Simulation summary

initially bare tetragonal SrTiO3(001), TiO2-ended, after replacing 2.5 O per nm² by 2 F each, 1.21 nm² cell by r2SCAN+rVV10 (remark: from a provisional projection) -> initial mean ICOHP of intact Sr–O backbonds, surface Sr later bonded to 1 added F -0.58 eV, bond-averaged ICOHP for intact back bonds from surface Sr with 1 added F to neighboring O, after modification -0.55 eV
initially bare anatase TiO2(001), after adsorbing 5.5 HCl per nm², 1.28 nm² cell by r2SCAN+rVV10 (remark: a rebuilt layer, which a real surface needn't reach; from a provisional projection; the starting surface has a lower form) -> initial mean ICOHP of intact Ti–O backbonds, surface Ti later bonded to 1 added Cl -4.77 eV, bond-averaged ICOHP for intact back bonds from surface Ti with 1 added Cl to neighboring O, after modification -4.66 eV